gas-phase reaction Al(CH3)F2 → AlF + CH3F by optB88-vdW//PBE0-D3(BJ) (remark: the same calculation in ωB97M-V missed its lab check on main-group barriers) => activation enthalpy ΔH‡ at 298 K, one step 382.4 kJ/mol
the gas-phase reaction AlCl2(OtBu) → AlCl2(OH) + Me2C=CH2 by PBE0-D3(BJ) (remark: not checked against measurements) => ΔH‡_298K for a single step 226.2 kJ/mol, entropy change from reactants to transition state at 298 K and 1 bar, one step 12 J/(mol K)
gas-phase reaction Ga(iPr-amd) + H2O → Ga(OH) + HiPr-amd, iPr-amd: N,N'-diisopropylacetamidinato by r²SCAN-D4//PBE0-D3(BJ) (remark: not checked against measurements; the saddle lies below the separated products; the reactants first form a complex; the barrier from the reactants' complex may be much higher) => one-step barrier height in enthalpy at 298 K with respect to the free reactants -28.2 kJ/mol
the gas-phase reaction Ta(NtBu)(OiPr)3 → Ta(NtBu)(OH)(OiPr)2 + propene by r²SCAN-D4//PBE0-D3(BJ) (remark: not checked against measurements) => ΔH‡_298K for a single step 230.5 kJ/mol
gas-phase reaction Hf(CH3O)(MeCp)2(CH3) + cyclo[CH2SiH2CH2SiH2] → Hf(CH2SiH2CH2SiH2CH3)(CH3O)(MeCp)2, second reactant: a molecular model of a carbosilane ring of two Si; surface modeled: a low-k organosilicate by ωB97M-V//ωB97X-D3(BJ) (remark: not checked against measurements; another of the model's groups binds in the highest saddle, which may lie too low) => enthalpy barrier at 298 K with respect to the free reactants on the singlet potential energy surface 170.1 kJ/mol
gas-phase reaction WO2Cl2 + SiH3N(CH3)2 → WO2(N(CH3)2)Cl + SiH3Cl by PBE0-D3(BJ)//ωB97X-D3(BJ) (remark: not checked against measurements) => enthalpy barrier at 298 K with respect to the free reactants on the singlet potential energy surface 7.2 kJ/mol
gas-phase reaction Ti(OEt)4 + H2 → TiH(OEt)3 + EtOH by CCSD(T)//PBE0-D3(BJ) (remark: not checked against measurements; the saddle lies below the separated products) => one-step barrier height in enthalpy at 298 K with respect to the free reactants 139.3 kJ/mol
oxidative addition reaction Pt(CH2CHCH2)2 + NH3 → PtH(CH2CHCH2)2(NH2) in the gas phase by PBE0-D3(BJ)//ωB97X-D3(BJ) (remark: the same calculation in ωB97M-V missed its lab check on activation energies) => enthalpy barrier at 298 K with respect to the free reactants on the singlet potential energy surface 171.6 kJ/mol
reaction of SiHCl3 with SiH4 to form SiH3SiCl3 and H2 in the gas phase by r²SCAN-D4//ωB97X-D3(BJ) (remark: not checked against measurements) => enthalpy barrier at 298 K with respect to the free reactants on the singlet potential energy surface 262.7 kJ/mol
gas-phase reaction Cu(iPr-amd) → Cu(CH3) + CH3CH(CH3)NC(CH3)NCHCH3, iPr-amd: N,N'-diisopropylacetamidinate by r²SCAN-D4//PBE0-D3(BJ) (remark: the same calculation in ωB97M-V missed its lab check on main-group barriers; the saddle lies below the separated products) => activation enthalpy ΔH‡ at 298 K, one step 56.4 kJ/mol
reaction of WF6 with Si2Cl6 to form W(SiCl3)F5 and SiCl3F in the gas phase by ωB97M-V//ωB97X-D3(BJ) (remark: not checked against measurements) => enthalpy barrier at 298 K with respect to the free reactants on the singlet potential energy surface 252.0 kJ/mol
gas-phase reaction CH3CH(CH3)NCHCH3 → CH3CHCH2 + CH3CHNH by ωB97M(2)//PBE0-D3(BJ) (remark: the same calculation in ωB97M-V missed its lab check on main-group barriers) => activation enthalpy ΔH‡ at 298 K, one step 287.9 kJ/mol
the gas-phase reaction SeHF → Se + HF by r²SCAN-D4//PBE0-D3(BJ) (remark: not checked against measurements; the products need a change of spin) => ΔH‡_298K for a single step 186.3 kJ/mol
gas-phase formation of Rh(NH2NH)(CO)2 and CH3CHCH2 from Rh(CH2CHCH2)(CO)2 and N2H4 by protonolysis by PBE0-D3(BJ)//ωB97X-D3(BJ) (remark: the same calculation in ωB97M-V missed its lab check on activation energies) => enthalpy barrier at 298 K with respect to the free reactants on the singlet potential energy surface 55.8 kJ/mol
gas-phase formation of Mo(NH2NH)F5 and HF from MoF6 and N2H4 by protonolysis by PBE0-D3(BJ)//ωB97X-D3(BJ) (remark: the same calculation in ωB97M-V missed its lab check on activation energies) => enthalpy barrier at 298 K with respect to the free reactants on the singlet potential energy surface 19.4 kJ/mol
gas-phase reaction SiH3I → SiH2 + HI by ωB97M-V//PBE0-D3(BJ) (remark: not checked against measurements; the saddle lies below the separated products) => ΔH‡_298K for a single step 277.3 kJ/mol, one-step free-energy barrier, ΔG‡, at T = 298 K and p = 1 bar 269 kJ/mol, one-step free-energy barrier, ΔG‡, at T = 500 K and p = 1 bar 263 kJ/mol, one-step free-energy barrier, ΔG‡, at T = 700 K and p = 1 bar 257 kJ/mol
gas-phase oxidative addition Rh(C2H4)2(acac) + H2O → RhH(C2H4)2(acac)(OH), acac: acetylacetonate by ωB97M-V//ωB97X-D3(BJ) (remark: this method missed its lab check on activation energies) => enthalpy barrier at 298 K with respect to the free reactants on the singlet potential energy surface 157.5 kJ/mol
gas-phase reaction Co(tmeda)Cl2 → Co(CH3N(CH2)CH2CH2N(CH3)CH3)Cl + HCl, tmeda: tetramethylethylenediamine by ωB97M-V (remark: this method missed its lab check on main-group barriers; the saddle lies below the separated products; a bond opens before this saddle, over an unknown barrier) => activation enthalpy ΔH‡ at 298 K, one step 236.0 kJ/mol, Eyring activation entropy at 298 K and 1 bar (single step) -1 J/(mol K)
gas-phase reaction SiH3OCH(CH2N(CH3)2)(CH3) → SiHOCH(CH2N(CH3)2)(CH3) + H2 by r²SCAN-D4//PBE0-D3(BJ) (remark: the same calculation in ωB97M-V missed its lab check on main-group barriers) => activation enthalpy ΔH‡ at 298 K, one step 235.8 kJ/mol
the gas-phase protolysis BCl3 + (CH3)2NNH2 → BCl2NHN(CH3)2 + HCl by PW6B95-D3(BJ)//ωB97X-D3(BJ) (remark: the same calculation in ωB97M-V missed its lab check on activation energies) => enthalpy barrier at 298 K with respect to the free reactants on the singlet potential energy surface 14.2 kJ/mol
GaF3 + SiH2Cl2 → GaClF2 + SiH2ClF (gas-phase ligand exchange) by r²SCAN-D4//ωB97X-D3(BJ) (remark: not checked against measurements) => enthalpy barrier at 298 K with respect to the free reactants on the singlet potential energy surface -38.9 kJ/mol
protonolysis reaction WCl5 + (CH3)3CNH2 → W((CH3)3CNH)Cl4 + HCl in the gas phase by r²SCAN-D4//ωB97X-D3(BJ) (remark: the same calculation in ωB97M-V missed its lab check on activation energies; strong spin-orbit coupling is left out) => doublet TS enthalpy relative to isolated reactants (T = 298 K) 5.0 kJ/mol
bimolecular gas-phase abstraction step H + MoF5 → MoF4 + HF by r²SCAN-D4//ωB97X-D3(BJ) (remark: the same calculation in ωB97M-V missed its lab check on activation energies) => enthalpy barrier at 298 K with respect to the free reactants on the triplet potential energy surface 14.3 kJ/mol
gas-phase reaction GaH2(vinyl) → GaH3 + C2H2 by r²SCAN-D4//PBE0-D3(BJ) (remark: not checked against measurements) => ΔH‡_298K for a single step 189.3 kJ/mol
gas-phase reaction InH2(NCO) → InH + HNCO by ωB97M(2)//PBE0-D3(BJ) (remark: not checked against measurements) => ΔH‡_298K for a single step 207.6 kJ/mol
gas-phase protolysis IrCp(CO)2 + CH3OH → Ir(CH3O)(CO)2 + CpH by PBE0-D3(BJ)//ωB97X-D3(BJ) (remark: the same calculation in ωB97M-V missed its lab check on activation energies; the saddle lies below the separated products) => enthalpy barrier at 298 K with respect to the free reactants on the singlet potential energy surface 85.2 kJ/mol
gas-phase reaction SiH3(NHiPr) → SiH4 + HN=CMe2 by CCSD(T)//PBE0-D3(BJ) (remark: not checked against measurements) => ΔH‡_298K for a single step 308.6 kJ/mol
gas-phase reaction SiMe(NMe2)3 + NH3 → SiMe(NH2)(NMe2)2 + HNMe2 by PBE0-D3(BJ) (remark: not checked against measurements; the barrier from the reactants' complex may be much higher) => one-step barrier height in enthalpy at 298 K with respect to the free reactants 141.3 kJ/mol, activation entropy at 298 K and 1 bar for a single step, relative to separated reactants -173 J/(mol K)
oxidative addition reaction W(CO)5 + H2O → WH(OH)(CO)5 in the gas phase by CCSD(T)//ωB97X-D3(BJ) (remark: the same calculation in ωB97M-V missed its lab check on activation energies; its basis overbinds saddles with such heavy atoms, so the barrier is probably too low) => enthalpy barrier at 298 K with respect to the free reactants on the singlet potential energy surface 77.3 kJ/mol
gas-phase protolysis Rh(C2H4)2(acac) + HCl → Rh(C2H4)2Cl + Hacac, Hacac: acetylacetone (enol), acac: acetylacetonate by PW6B95-D3(BJ)//ωB97X-D3(BJ) (remark: the same calculation in ωB97M-V missed its lab check on activation energies; the saddle lies below the separated products) => enthalpy barrier at 298 K with respect to the free reactants on the singlet potential energy surface 24.2 kJ/mol
gas-phase reaction Ti(C5Me5)(OiPr)3 → Ti(C5Me5)H(OiPr)2 + Me2CO by r²SCAN-D4//PBE0-D3(BJ) (remark: not checked against measurements) => ΔH‡_298K for a single step 206.4 kJ/mol
gas-phase reaction ZrCl3(NMe2) → ZrHCl3 + MeN=CH2 by r²SCAN-D4//PBE0-D3(BJ) (remark: not checked against measurements; the saddle lies below the separated products) => ΔH‡_298K for a single step 184.5 kJ/mol